Calculated properties

DFT (r2SCAN) run on ZrSiC2 in R3m finished: lowest optical-branch frequency at the BZ center (negative for an imaginary mode) = 143.9 1/cm, ⟨ε∞⟩ = 12.36, polarization-averaged long-wavelength refractive index = 3.515